Calculated properties

Compound & Symmetry & Theory & Bulk modulus [GPa] & measured \\
\hline
Sc$_5$SiSe$_4$ & I4/m, No. 87 & r²SCAN+rVV10 & 87 & - \\
InPtZr & F$\bar{4}$3m, No. 216 & r²SCAN & 132 & - \\
Tc$_2$Cr$_2$Ti$_3$ & R$\bar{3}$m, No. 166 & r²SCAN & 141 & - \\
InCuIrCoHf$_3$Sb$_2$ & P3m1, No. 156 & r²SCAN & 142 & - \\
IrSr$_2$Si & R3m, No. 160 & r²SCAN+rVV10 & 36 & - \\
VO$_2$F (vanadium dioxide fluoride) & Cc, No. 9 & r²SCAN+rVV10 & 41 & - \\
NiRhPb3 & Pnma & GGA-PBEsol & 91 & - \\
Cu$_2$SrGeSe$_4$ & P3$_1$21, No. 152 & r²SCAN+rVV10 & 54 & - \\
Ti$_3$Sc$_7$B$_{12}$N$_3$Cl & P3m1, No. 156 & r²SCAN & 193 & - \\
hexagonal cobaltous oxide & - & r²SCAN+U & 144 & CoO (Fm-3m): bulk modulus = 183.9 GPa (single crystal, 303 K, single-crystal elastic constants) \\
TaRaO$_3$ & Pm$\bar{3}$m, No. 221 & r²SCAN & 191 & - \\
AgScHf2S6 & P-31m & r²SCAN+rVV10 & 46 & - \\
Ta$_2$Ba$_2$O$_7$ & I4/mmm, No. 139 & r²SCAN+rVV10 & 154 & - \\
Mo$_6$Mg$_2$CuGdO$_{16}$ & P3m1, No. 156 & r²SCAN+U & 175 & - \\
TiSc$_2$O$_5$ & Cmcm, No. 63 & r²SCAN & 176 & - \\
Ti$_3$C & P$\bar{3}$m1, No. 164 & GGA-PBEsol & 142 & - \\